## OH-terminated α-cristobalite SiO<sub>2</sub>(101) bearing 4.9 single Si–OH groups per square nanometer, N atom (in C10H26MoN3O; bonded to C and Mo) of the adsorbed product of the step O-Mo(NtBu)2(NMe2)* + H2O → O-Mo(NtBu)(NHtBu)(NMe2)(OH)* (earlier: Mo(NtBu)2(NMe2)2 binds at O-H and loses NMe2 as HNMe2), θ = 0.61 nm⁻²
HSE06 ΔSCF on r2SCAN+rVV10 geometries results
remark: its lab check passed, but had no case like this; the product may have lower forms
E<sub>B</sub>(N 1s) (adsorbate-free surface E<sub>vac</sub> = 0, calibrated to one experimental line): 403.96 eV

## clean β-Si<sub>3</sub>N<sub>4</sub>(0001) surface, surface N atom (bonded to 2 Si, and to Si of the adsorbate; 0.1 Å below the adsorbate-free surface's top heavy atom) beside reacted SiMe2(NMe2)2 (split into C6H17N2Si (on N and Si) and H (on N)), θ = 0.67 nm⁻²
r2SCAN ΔSCF on r2SCAN+rVV10 geometries results
remark: its lab check passed, but had no case like this; the surface is metastable, as it has a lower form; other products may be lower
E<sub>B</sub>(N 1s) (adsorbate-free surface E<sub>vac</sub> = 0, calibrated to one experimental line): 403.17 eV
ΔBE(N 1s) vs. the substrate peak: 0.53 eV
initial-state component of the N 1s binding energy shift with respect to the substrate line: 0.72 eV
final-state term of ΔE<sub>B</sub>(N 1s) relative to the substrate peak: -0.19 eV